DFT results

PET-OMAD-S (machine-learned potential) run on TaAu5 (P4/mmm) finished: isotropic shear modulus μ (Hill approximation) = 31.03 GPa, modulus of elasticity (Hill average) = 87.74 GPa, stiffness matrix element C11 = 200.4 GPa, stiffness matrix element C12 = 145.2 GPa, stiffness matrix element C13 = 159.3 GPa, stiffness matrix element C33 = 196.0 GPa
DFT-LDA run on tin dioxide(001) surface (Fd3̄m), slab thickness = 11.2 Å finished: ionization potential = 6.73 eV; vs experiment: SnO2 (P42/mnm): ionisation energy 7.9 eV (valence band maximum relative to vacuum)
DFT (PBEsol) run on iron nickel phosphide FeNi₅P (P4/mmm), neutral P-on-Ni antisite defect (P_Ni) (11-fold site), 28-atom simulation cell, with respect to the elemental phases finished: E_form = 0.63 eV
DFT (PBEsol) run on Cd₂La₂AgKF₁₂ (P6̄) finished: effective mass of electrons = 0.54 mₑ